Calculated properties

compound  space group  theory  result
PbCd5Se6  P3m1  PW91  theoretical band gap 0.77 eV
FeAlN2O8  C2  PBE  largest on-site spin moment 3.597 μB